DFT results

Calculations on Zr2Ti3RuN6 in C2/m with r2SCAN yield a shortest distance between two atoms of 2.050 Å.

With r2SCAN, we obtain for monoclinic SnCuPd₄ in C2/m a shortest distance between two atoms of 2.700 Å.